ZrO2(-111) (monoclinic, clean surface), Zr atom (bonded to 4 N, and to 2 O of the surface) of intact adsorbed Zr(NEtMe)4, θ = 0.75 nm⁻² by HSE06 ΔSCF on r2SCAN+rVV10 geometries (remark: its lab check passed, but had no case like this; its calibration, in a metal, may not carry over; less sure for a transition metal in a compound) → binding energy Eb of the zirconium 3d5/2 level with respect to the vacuum level of the surface without adsorbates (calibrated to one measured line) 185.66 eV
fluorine-passivated Si(111) surface with one F per outermost Si atom, Zr atom (in Cl3Zr; bonded to 3 Cl, and to 2 F of the surface) of reacted ZrCl4 (split into Cl3FZr (with F from the slab, on F) and Cl (on Si)), θ = 0.87 nm⁻² by PBEsol ΔSCF on r2SCAN+rVV10 geometries (remark: its lab check passed, but had no case like this; an idealized termination; its calibration, in a metal, may not carry over; other products may be lower; less sure, as electrons probably drifted into a level that the hole pulls down; less sure for a transition metal in a compound) → binding energy Eb of the zirconium 3d5/2 level with respect to the vacuum level of the surface without adsorbates (calibrated to one measured line) 188.33 eV
bare TiSi2 (001) substrate (C54 phase), Zr atom (in C9H17N2Zr; bonded to 2 N and 5 C, and to 2 Si and Ti of the surface) of reacted ZrCp(NMe2)3 (split into C9H17N2Zr (on Si and Ti) and C2H6N (on Ti)), θ = 0.64 nm⁻² by RPBE ΔSCF on r2SCAN+rVV10 geometries (remark: its lab check passed, but had no case like this; the thin slab distorts; the surface is metastable, as it has a lower form; its calibration, in a metal, may not carry over; other products may be lower; less sure for a transition metal in a compound) → Zr 3d5/2 binding energy (referenced to the Fermi level, calibrated to one measured line) 179.98 eV
β-Si3N4(0001) with 6.0 NH2 and 6.0 NH per nm², Zr atom (in a molecule with no bond to the surface; bonded to 4 N) of intact adsorbed Zr(NEtMe)4, coverage 0.67 per nm² by r2SCAN ΔSCF on r2SCAN+rVV10 geometries (remark: its lab check passed, but had no case like this; its calibration, in a metal, may not carry over; less sure for a transition metal in a compound) → binding energy Eb of the zirconium 3d5/2 level with respect to the vacuum level of the surface without adsorbates (calibrated to one measured line) 184.61 eV
hydroxylated α-Al2O3(0001) (15.3 bridging OH/nm²), Zr atom (in ClZr; bonded to Cl, and to 3 O of the surface) of the adsorbed product of the step O-H* + (O)2ZrCl2* → (O)3ZrCl* + HCl (earlier: ZrCl4 binds at O-H and loses Cl as HCl, then the grafted group loses Cl as HCl to another O-H), θ = 0.73 nm⁻² by r2SCAN ΔSCF on r2SCAN+rVV10 geometries (remark: its lab check passed, but had no case like this; its calibration, in a metal, may not carry over; the product may have lower forms; less sure for a transition metal in a compound) → binding energy Eb of the zirconium 3d5/2 level with respect to the vacuum level of the surface without adsorbates (calibrated to one measured line) 185.47 eV